Simulation summary

[HSE06@PBE] ZrSiO4 (P21212): theoretical band-gap energy = 5.1 eV; vs lab value: ZrSiO4 (amorphous): band gap 6.0 eV